Computed values

monoclinic PtPdTe2 (P21/m), (010) slab, t_film = 4.0 Å
functional: DFT-PBEsol
specific surface energy: 0.7 J m⁻²

L10 FeNi (P4/mmm), (110) slab, t_film = 7.1 Å
functional: vdW-DF2
work function φ: 4.3 eV

trigonal Ga2InN3 (P3m1), Ge substitutional on Ga (Ge_Ga) (site 2 of 4), on 1 of 12 sublattice sites
functional: PBE+D3
remark: doubtful: it includes the strain energy of another functional's geometry
substitutional energy: 1.5 eV

trigonal AlInAsP (P3m1), (11-20) slab, t_film = 4.1 Å
functional: DFT-PBEsol
E_vac − E_VBM: 5.6 eV

orthorhombic Nb2Ta3N5 (Amm2)
functional: DFT (r2SCAN)
cell parameter a: 2.881 angstrom
length of lattice vector b: 2.943 angstrom
unit cell dimension c: 25.50 angstrom

hexagonal Al5Nb (P6322), (10-10) slab, t_film = 8.7 Å
functional: DFT-PBE
DOS within ~0.2 eV of EF: 0.541 states/eV per atom

monoclinic Ge6SnSi (Pm)
functional: RPBE
formation energy from the elements: 0.1 eV atom⁻¹

NiMg (Pm-3m), (110) surface, 10.6 Å film
functional: r²SCAN+rVV10
DOS within ~0.2 eV of EF: 0.492 states/eV per atom

rhombohedral TlPF6 (R-3m), K substitutional on Tl (K_Tl), on 1 of 4 sublattice sites
functional: DFT-PBEsol
substitutional energy: -2.4 eV

1T-TaSe2 (P-3m1), under -3% of biaxial strain in the (0001) plane
functional: DFT (r2SCAN)
DOS within ~0.4 eV of EF: 0.427 states/eV per atom

Bi5SbTe9, neutral missing Te atom (V_Te) (site 5 of 9) in a sheet, periodic cell with 30 atoms
functional: rev-vdW-DF2
E_vac − E_VBM: 5.1 eV

cubic GaAl3As4 (P-43m)
functional: DFT (r2SCAN)
average volume per atom: 23 Å^3/atom